Calculated properties

r2SCAN predicts that the (0001) facet of rhombohedral BaBiO<sub>3</sub> (terminated by half a plane of Bi over BaO<sub>3</sub>, from the bulk band edges) has an electron affinity of 3.33 eV.

r2SCAN predicts that the (1 0 0) facet of Na<sub>3</sub>NiH<sub>5</sub> (Cmcm) (terminated by NaH over NaNiH<sub>3</sub>, from the bulk band edges) has an electron affinity of 1.25 eV.